Computed values

crystal, symmetry, system, functional, result
MgCo2Pd9, I4/mmm, -, PET-OMat-S (machine-learned potential), lowest zone-centre optic mode frequency (negative when imaginary) 59.25 1/cm
NbCu₃Al, Cmcm, -, MACE-MPA-0 (machine-learned potential), lowest zone-centre optic mode frequency (negative when imaginary) 62.04 1/cm
ZnIn2PbAs4, I-42m, -, DFT-PBEsol, lowest zone-centre optic mode frequency (negative when imaginary) 47.26 1/cm
Zr4GeCdC2, P-6m2, -, PET-MAD-S 1.6 (machine-learned potential), lowest zone-centre optic mode frequency (negative when imaginary) 60.96 1/cm
Mg₂ScAg, I4/mmm, -, PET-OMat-S (machine-learned potential), lowest zone-centre optic mode frequency (negative when imaginary) 53.74 1/cm
NiV₂Si₂, P4/mbm, -, SevenNet-0 (machine-learned potential), lowest zone-centre optic mode frequency (negative when imaginary) 127.6 1/cm
Al₂PAs, P4̄m2, -, PBEsol+D3(BJ), lowest zone-centre optic mode frequency (negative when imaginary) 107.9 1/cm
ScIn3AlN5, R3m, -, SevenNet-0 (machine-learned potential), lowest zone-centre optic mode frequency (negative when imaginary) 53.87 1/cm
Fr₄AuBr₃, Cmmm, -, DFT-PBEsol, lowest zone-centre optic mode frequency (negative when imaginary) 17.67 1/cm; optical absorption threshold at 10 per micron 3.413 eV; spectral reflectance at 589 nm 10.93 %; index of refraction at 589 nm 1.988; extinction coefficient at 589 nm 0.000; index of refraction at 193 nm 1.831
Cs2LiMnCl6, Fm-3m, -, SevenNet-l3i5 (machine-learned potential), lowest zone-centre optic mode frequency (negative when imaginary) 50.69 1/cm
C₂N₂S₃, Pnma, -, HSE06+D3(BJ), lowest zone-centre optic mode frequency (negative when imaginary) 38.07 1/cm
CrMoC₂, P6̄m2, -, DFT-HSE06, lowest zone-centre optic mode frequency (negative when imaginary) 280.5 1/cm
ZrNbC2, P-3m1, -, DFT-HSE06, lowest zone-centre optic mode frequency (negative when imaginary) 101.6 1/cm
C₄Br₆, C2/m, -, rVV10, lowest zone-centre optic mode frequency (negative when imaginary) -26.13 1/cm
Pb₂CaNBi, P4/mmm, -, PET-OMat-S (machine-learned potential), lowest zone-centre optic mode frequency (negative when imaginary) -213.4 1/cm
BaPd₂, P6/mmm, -, PET-OMAD-S (machine-learned potential), lowest zone-centre optic mode frequency (negative when imaginary) 71.55 1/cm
HgBi₂O₄, C2/m, -, MACE-MPA-0 (machine-learned potential), lowest zone-centre optic mode frequency (negative when imaginary) 42.87 1/cm
FeCo₂Ga, P4/mmm, -, DFT (LDA), lowest zone-centre optic mode frequency (negative when imaginary) 123.4 1/cm
Ti6Ga2O, Fm-3m, -, MACE-MPA-0 (machine-learned potential), lowest zone-centre optic mode frequency (negative when imaginary) 100.1 1/cm
LaCuGe, P6̄m2, -, WC, lowest zone-centre optic mode frequency (negative when imaginary) 92.15 1/cm
Ru6BSi2, P-62m, -, DFT-HSE06, lowest zone-centre optic mode frequency (negative when imaginary) 98.77 1/cm
Mn2B2Ga, Cmmm, -, PET-OMat-S (machine-learned potential), lowest zone-centre optic mode frequency (negative when imaginary) 150.7 1/cm
LaLuNi4Ga2, P-6m2, -, DFT-PBEsol, lowest zone-centre optic mode frequency (negative when imaginary) 59.38 1/cm
In3Au2P5, P4/mmm, -, PET-OMat-S (machine-learned potential), lowest zone-centre optic mode frequency (negative when imaginary) -39.72 1/cm
Sb₂SO₆, Ccce, -, SevenNet-l3i5 (machine-learned potential), lowest zone-centre optic mode frequency (negative when imaginary) -145.7 1/cm
Al5MoRh4, P4/mmm, -, DFT-PBEsol, lowest zone-centre optic mode frequency (negative when imaginary) 79.74 1/cm
Ag₂HgSnSSe₃, Cm, -, PET-OMAD-S (machine-learned potential), lowest zone-centre optic mode frequency (negative when imaginary) 23.15 1/cm
Ni3AuO, Pm-3m, -, PET-MAD-S 1.6 (machine-learned potential), lowest zone-centre optic mode frequency (negative when imaginary) 132.6 1/cm
Pd₃Pt₃Ge₈, Pm, "Pm ordered phase, 75% dissimilar pairs", PET-OMat-S (machine-learned potential), lowest zone-centre optic mode frequency (negative when imaginary) 31.91 1/cm
Na₃VTe₄, R3m, -, DFT-PBEsol, lowest zone-centre optic mode frequency (negative when imaginary) 53.99 1/cm
NaLi₂CrO₄, I4̄2m, -, MACE-MPA-0 (machine-learned potential), lowest zone-centre optic mode frequency (negative when imaginary) 122.7 1/cm
BaMoSe₃, P6₃/mmc, -, PET-OMat-S (machine-learned potential), lowest zone-centre optic mode frequency (negative when imaginary) -92.91 1/cm